Computed values

| Formula | Space group | System | Functional | Remark | Lowest plasmon resonance energy (max-conductivity or avg. polarization) [eV] |
|---|---|---|---|---|---|
| CuSb3Zr2 | No. 115 | - | r2SCAN+rVV10, for the best-conducting or the mean polarisation | - | 16.94 |
| BiPtS | No. 74 | - | r2SCAN, for the best-conducting or the mean polarisation | above a zero of ε1 at 8.78 eV that is too damped to count | 17.56 |
| CaCd4Mg | No. 216 | - | r2SCAN, for the best-conducting or the mean polarisation | - | 8.78 |
| CaGa3 | I41/amd | wavelength: 633, thickness: 10 | r2SCAN+rVV10, for the best-conducting or the mean polarisation | - | 13.69 |